Calculated properties

According to r2SCAN meta-GGA, Hf2Ta2C3 [C2/m, monoclinic] has a shear modulus of elasticity of 157 GPa and an E of 384 GPa.
According to r2SCAN meta-GGA, the (01-11) SrMg7Zn4O12 surface [P3m1, trigonal] has a γ_surf of 0.74 J/m².
According to r2SCAN meta-GGA, ErCu4Al [P-6m2, hexagonal] has a ρ_calc of 8.30 g/cc, an E_compound − E_competing phases of 76 meV atom⁻¹ and an electronic density of states at the Fermi level N(E_F) of 0.57 per eV per atom.
At the r²SCAN+U level, Ruddlesden-Popper Ca4Ti3O10 shows a total magnetic moment per atom of 0.00 μB/atom.
According to r²SCAN+U, the (010) surface of rubidium metavanadate (RbVO3) [Pbcm, orthorhombic] (on: cation) has an adsorption energy E_ads of CO on a surface metal or metalloid cation of -0.22 eV, an adsorption energy E_ads of H2O on a surface metal or metalloid cation of -0.66 eV and an E_ads(CO) − E_ads(H2O) on a metal or metalloid ion of 0.44 eV.
At the r2SCAN meta-GGA level, the (10-14) CaHf(BO3)2 surface [R-3, rhombohedral] shows a γ_surf of 0.98 J/m².
According to r2SCAN meta-GGA, CaPdAl [Pbcm, orthorhombic] has a volume per atom of 20.8 A^3/atom.
At the r²SCAN+U level, NiCoO3 [P-1, triclinic] shows a shear modulus of elasticity of 109 GPa and an E of 278 GPa.
According to r2SCAN meta-GGA, Y2Ti3O8Cl2 [Pbcn, orthorhombic] has a volume per atom of 13.8 A^3/atom.
At the HSE06 hybrid DFT level, ZnGa2SiN4 [I-42m, tetragonal] shows a calculated energy gap of 3.94 eV.
According to r2SCAN meta-GGA, MnRh4 [I4/m, tetragonal] has a total magnetic moment per atom of 0.00 μB/atom.
At the DFT (PBEsol) level, Ti4CN3 [R-3m, rhombohedral] shows a ΔE_f of -1.68 eV atom⁻¹.